Formula; Symmetry; Functional; Remark; Result
Sr2CuSi2O7; P-421m; MACE-MPA-0 (machine-learned potential); -; "G_Hill 36.29 GPa; polycrystalline Young's modulus (Hill) 95.43 GPa; c11 136.2 GPa; c12 70.26 GPa; c13 56.34 GPa; c33 134.9 GPa"
Ti₄SiCN; Cmc2₁, no. 36; PET-OMAD-S (machine-learned potential); -; "G_Hill 109.9 GPa; polycrystalline Young's modulus (Hill) 274.3 GPa; highest Gamma-point phonon wavenumber of the calculated cell 634.7 cm^-1; mixing enthalpy with respect to Cmcm Ti₄SiN₂ and Cmcm Ti₄SiC₂ -12.64 meV per atom; Poisson's ratio (Voigt–Reuss–Hill average) 0.248; polycrystalline longitudinal sound velocity 8.257 km s⁻¹"
Ga2Al5N7; Imm2; DFT (PBEsol); -; "G_Hill 114.4 GPa; polycrystalline Young's modulus (Hill) 287.5 GPa; Poisson's ratio (Voigt–Reuss–Hill average) 0.257; empirical-model Hv 17.27 GPa"
ordered Ge₂Sn₂.₅Si₀.₅C₃; Cm, no. 8; PET-MAD-S 1.6 (machine-learned potential); -; "G_Hill 67.34 GPa; polycrystalline Young's modulus (Hill) 168.1 GPa; highest Gamma-point phonon wavenumber of the calculated cell 845.0 cm^-1; mixing enthalpy with respect to Pm Ge₂Si₃C₃ and Pm Ge₂Sn₃C₃ 15.57 meV per atom; Poisson's ratio (Voigt–Reuss–Hill average) 0.248; polycrystalline longitudinal sound velocity 5.737 km s⁻¹"
CaPd₄Ge₂; P4₂/mnm, no. 136; PET-OMat-S (machine-learned potential); -; "G_Hill 35.54 GPa; polycrystalline Young's modulus (Hill) 96.62 GPa; c11 142.1 GPa; c12 91.44 GPa; c13 103.7 GPa; c33 152.9 GPa"
M'-LuTaO₄; -; MACE-MPA-0 (machine-learned potential); doubtful: this method may have relaxed the cell to another structure than the given one; "G_Hill 58.47 GPa; polycrystalline Young's modulus (Hill) 153.3 GPa"
TiAgAl₂; I4̄m2, no. 119; MACE-MPA-0 (machine-learned potential); -; "G_Hill 47.76 GPa; polycrystalline Young's modulus (Hill) 125.0 GPa; c11 153.5 GPa; c12 113.5 GPa; c13 75.99 GPa; c33 149.2 GPa"
K₄Zn₂PbSn; Amm2, no. 38; DFT (PBEsol); -; "G_Hill 8.15 GPa; polycrystalline Young's modulus (Hill) 20.71 GPa; Poisson's ratio (Voigt–Reuss–Hill average) 0.270; polycrystalline longitudinal sound velocity 2.662 km s⁻¹; speed of sound (shear waves, polycrystal) 1.494 km s⁻¹; θD from the mean sound velocity 151.6 K"
ilmenite-type MgTiO₃; -; PET-MAD-S 1.6+D3(BJ) (machine-learned potential); -; "G_Hill 94.48 GPa; polycrystalline Young's modulus (Hill) 239.9 GPa; c11 329.5 GPa; c12 137.1 GPa; c13 89.46 GPa; c33 283.7 GPa"
Y₈Cu₃Au₃Zn₂; I4/mmm, no. 139; MACE-MPA-0 (machine-learned potential); -; "G_Hill 33.69 GPa; polycrystalline Young's modulus (Hill) 87.30 GPa; highest Gamma-point phonon wavenumber of the calculated cell 145.1 cm^-1; mixing enthalpy with respect to P4/mmm Y₄Au₃Zn and P4/mmm Y₄Cu₃Zn 3.453 meV per atom; Poisson's ratio (Voigt–Reuss–Hill average) 0.296; polycrystalline longitudinal sound velocity 3.949 km s⁻¹"
Ag₃VTe₄; P4̄3m, no. 215; DFT (PBEsol); -; "G_Hill 8.63 GPa; polycrystalline Young's modulus (Hill) 22.83 GPa; c11 38.30 GPa; c12 13.21 GPa"
CaZn₂Sn₂; Fmmm, no. 69; MACE-MPA-0 (machine-learned potential); -; "G_Hill 14.52 GPa; polycrystalline Young's modulus (Hill) 39.66 GPa; c11 56.13 GPa; c12 44.17 GPa; c13 41.47 GPa; c33 81.55 GPa"
SrRhO₆I; P312, no. 149; MACE-MPA-0 (machine-learned potential); -; "G_Hill 36.07 GPa; polycrystalline Young's modulus (Hill) 93.83 GPa; c11 159.2 GPa; c12 67.90 GPa; c13 41.66 GPa; c33 107.7 GPa"
CaAg₂SnS₄; I4̄2m, no. 121; MACE-MPA-0+D3(BJ) (machine-learned potential); doubtful: it relaxed to a cell whose proportions differ from the given one's by over 8%; "G_Hill 7.53 GPa; polycrystalline Young's modulus (Hill) 21.30 GPa; c11 74.17 GPa; c12 60.75 GPa; c13 45.14 GPa; c33 35.57 GPa"
BiAlB₂O₆; C2, no. 5; DFT (PBEsol); -; "G_Hill 17.68 GPa; polycrystalline Young's modulus (Hill) 44.42 GPa; highest Gamma-point phonon wavenumber of the calculated cell 1436 cm^-1; Poisson's ratio (Voigt–Reuss–Hill average) 0.256; polycrystalline longitudinal sound velocity 3.597 km s⁻¹; speed of sound (shear waves, polycrystal) 2.060 km s⁻¹"
Mo₂WPt₆Cu₃; Cmmm, no. 65; EAM (force field); -; "G_Hill 46.19 GPa; polycrystalline Young's modulus (Hill) 128.4 GPa; highest Gamma-point phonon wavenumber of the calculated cell 205.1 cm^-1; mixing enthalpy with respect to P4/mmm WPt₂Cu and P4/mmm MoPt₂Cu -0.140 meV per atom; Poisson's ratio (Voigt–Reuss–Hill average) 0.390; polycrystalline longitudinal sound velocity 3.928 km s⁻¹"
Hf₂TaIr₅; Pbam, no. 55; SevenNet-0 (machine-learned potential); -; "G_Hill 29.12 GPa; polycrystalline Young's modulus (Hill) 84.22 GPa; highest Gamma-point phonon wavenumber of the calculated cell 148.6 cm^-1; mixing enthalpy with respect to Pbam Hf₃Ir₅ and Pbam Ta₃Ir₅ -7.958 meV per atom; Poisson's ratio (Voigt–Reuss–Hill average) 0.446; polycrystalline longitudinal sound velocity 3.956 km s⁻¹"
RuFeIrSi; F4̄3m, no. 216; PET-OMat-S (machine-learned potential); -; "G_Hill 88.17 GPa; polycrystalline Young's modulus (Hill) 236.3 GPa; c11 358.4 GPa; c12 190.0 GPa; c44 90.92 GPa; Poisson's ratio (Voigt–Reuss–Hill average) 0.340"
ordered TiAuAl₀.₅In₀.₅; Amm2, no. 38; r2SCAN meta-GGA; -; "G_Hill 53.02 GPa; polycrystalline Young's modulus (Hill) 140.6 GPa; mixing enthalpy with respect to P63/mmc TiAuAl and P63/mmc TiAuIn 25.15 meV per atom; Poisson's ratio (Voigt–Reuss–Hill average) 0.326; polycrystalline longitudinal sound velocity 4.517 km s⁻¹; speed of sound (shear waves, polycrystal) 2.295 km s⁻¹"
Ca₂Fe₂Ge₂N; C2/m, no. 12; SevenNet-l3i5 (machine-learned potential); -; "G_Hill 36.12 GPa; polycrystalline Young's modulus (Hill) 94.07 GPa; Poisson's ratio (Voigt–Reuss–Hill average) 0.302; polycrystalline longitudinal sound velocity 5.053 km s⁻¹; speed of sound (shear waves, polycrystal) 2.691 km s⁻¹; θD from the mean sound velocity 350.2 K"
Fe2Co4Ni3Pd; P1; PET-OMat-S (machine-learned potential); -; "G_Hill 73.35 GPa; polycrystalline Young's modulus (Hill) 191.6 GPa; highest Gamma-point phonon wavenumber of the calculated cell 280.1 cm^-1; mixing enthalpy with respect to C2/m FeCo₂Ni₂ and C2/m FeCo₂Pd₂ 10.85 meV per atom; Poisson's ratio (Voigt–Reuss–Hill average) 0.306; polycrystalline longitudinal sound velocity 5.372 km s⁻¹"
ordered CuZn₀.₅Cd₀.₅GaS₃; P1, no. 1; HSE06 hybrid DFT; -; "G_Hill 31.53 GPa; polycrystalline Young's modulus (Hill) 82.53 GPa; mixing enthalpy with respect to Cm CuCdGaS₃ and Cm CuZnGaS₃ -1.614 meV per atom; Poisson's ratio (Voigt–Reuss–Hill average) 0.309; polycrystalline longitudinal sound velocity 5.106 km s⁻¹; speed of sound (shear waves, polycrystal) 2.685 km s⁻¹"
Cs₂RbTcO₄; I4̄2m, no. 121; SG4; -; "G_Hill 8.76 GPa; polycrystalline Young's modulus (Hill) 23.46 GPa; c11 53.01 GPa; c12 19.61 GPa; c13 21.12 GPa; c33 20.98 GPa"
Cs₄MgAs₂; R3̄m, no. 166; r2SCAN meta-GGA; -; "G_Hill 4.75 GPa; polycrystalline Young's modulus (Hill) 12.59 GPa; c11 20.14 GPa; c12 8.44 GPa; c13 6.04 GPa; c33 26.35 GPa"
ordered In₀.₈₇₅Ga₀.₁₂₅Se₀.₆₂₅S₀.₃₇₅; P3m1, no. 156; PET-OMAD-S+D3(BJ) (machine-learned potential); -; "G_Hill 17.26 GPa; polycrystalline Young's modulus (Hill) 44.81 GPa; c11 74.49 GPa; c12 29.17 GPa; c13 18.92 GPa; c33 56.09 GPa"
WPd₄Au; Pmmm, no. 47; EAM (force field); -; "G_Hill 32.07 GPa; polycrystalline Young's modulus (Hill) 90.82 GPa; Poisson's ratio (Voigt–Reuss–Hill average) 0.416; polycrystalline longitudinal sound velocity 3.969 km s⁻¹; speed of sound (shear waves, polycrystal) 1.505 km s⁻¹; θD from the mean sound velocity 202.7 K"
Au3Cu2Zn3; P-62m; PET-OMat-S (machine-learned potential); -; "G_Hill 34.13 GPa; polycrystalline Young's modulus (Hill) 92.84 GPa; c11 146.7 GPa; c12 74.32 GPa; c13 100.5 GPa; c33 162.3 GPa"
ordered Cu₂GeSTe₀.₅Se₁.₅; P1, no. 1; PET-OMat-S (machine-learned potential); -; "G_Hill 23.72 GPa; polycrystalline Young's modulus (Hill) 62.96 GPa; highest Gamma-point phonon wavenumber of the calculated cell 275.2 cm^-1; mixing enthalpy with respect to Imm2 Cu₂GeSSe₂ and Imm2 Cu₂GeSTe₂ 6.905 meV per atom; Poisson's ratio (Voigt–Reuss–Hill average) 0.327; polycrystalline longitudinal sound velocity 4.202 km s⁻¹"
CsNaCd2Sb2; P-3m1; MACE-MPA-0 (machine-learned potential); -; "G_Hill 12.20 GPa; polycrystalline Young's modulus (Hill) 31.24 GPa; c11 49.20 GPa; c12 18.72 GPa; c13 14.65 GPa; c33 28.14 GPa"
Rh4Cu2Ag3; Immm; PET-OMAD-S (machine-learned potential); -; "G_Hill 56.46 GPa; polycrystalline Young's modulus (Hill) 153.2 GPa; highest Gamma-point phonon wavenumber of the calculated cell 216.0 cm^-1; mixing enthalpy with respect to I4/mmm Rh₄Cu₅ and I4/mmm Rh₄Ag₅ 36.12 meV per atom; Poisson's ratio (Voigt–Reuss–Hill average) 0.357; polycrystalline longitudinal sound velocity 4.741 km s⁻¹"
La₄PtNi₂Pd; Pmm2, no. 25; PET-OMat-S (machine-learned potential); -; "G_Hill 12.49 GPa; polycrystalline Young's modulus (Hill) 35.17 GPa; highest Gamma-point phonon wavenumber of the calculated cell 120.7 cm^-1; mixing enthalpy with respect to Pmm2 La₄PtPd₃ and Pmm2 La₄PtNi₃ 8.059 meV per atom; Poisson's ratio (Voigt–Reuss–Hill average) 0.408; polycrystalline longitudinal sound velocity 3.117 km s⁻¹"
Au4Ag3Sn2; C2/m; MACE-MPA-0 (machine-learned potential); -; "G_Hill 8.18 GPa; polycrystalline Young's modulus (Hill) 23.74 GPa; Poisson's ratio (Voigt–Reuss–Hill average) 0.452; polycrystalline longitudinal sound velocity 2.687 km s⁻¹; speed of sound (shear waves, polycrystal) 0.798 km s⁻¹; θD from the mean sound velocity 100.8 K"